Crystal  Case  Functional  Remark  Mean adsorption energy per F atom, F taken from gaseous HF minus ½ H2, negative if exothermic [eV]
layer of atomically adsorbed F on the Sc-terminated ScSi(010) face  axes c < a < b, 10.3 F atoms/nm²  rev-vdW-DF2  this method missed its lab check on pure metals  -2.05
layer of F adatoms on the stepped Ir(211) face  5.5 F atoms per nm²  r²SCAN+rVV10 on rescaled rev-vdW-DF2 geometries  the same calculation in rev-vdW-DF2 missed its lab check on pure metals  -0.29
layer of atomic F on the Si/Ti-terminated C54-TiSi2(131) surface  axes a < b < c, 5.4 F atoms/nm²  r²SCAN+rVV10 on rescaled rev-vdW-DF2 geometries  the same calculation in rev-vdW-DF2 missed its lab check on pure metals  -1.64
Si/Ti-terminated TiSi(210) surface covered by a layer of F atoms  axes b < c < a, 5.1 F atoms/nm²  BEEF-vdW on rescaled rev-vdW-DF2 geometries  the same calculation in rev-vdW-DF2 missed its lab check on pure metals  -1.23
a layer of atomic F on the Al/Ni-terminated NiAl(110) surface  5.7 F atoms/nm²  r²SCAN+rVV10 on rescaled rev-vdW-DF2 geometries  the same calculation in rev-vdW-DF2 missed its lab check on pure metals  -1.16